DFT results

| formula | symmetry | method | total magnetic moment per atom [Bohr magnetons per atom] |
|---|---|---|---|
| Pb2 S4 Th1 | #122 | r2SCAN+rVV10 | 0.0 |
| Cd1 Cs1 Sb1 | #194 | r2SCAN meta-GGA | 0.0 |
| LiMgPdAl | F-43m | r2SCAN meta-GGA | 0.0 |
| K2 O8 Pb1 W2 | #166 | r2SCAN+rVV10 | 0.0 |